Simulation summary

Task: estimate the r2SCAN+rVV10 result for AlMe3 adsorbed on TiN(111), with a full layer of NH in the places of the next N (associative (non-dissociative) adsorption at 1.08 nm⁻²) (remark: an idealized termination).
Answer: closest bonding distance of adsorbate Al to surface N 2.04 Å and largest change in d(Al–C) from the free to the adsorbed molecule 0.052 Å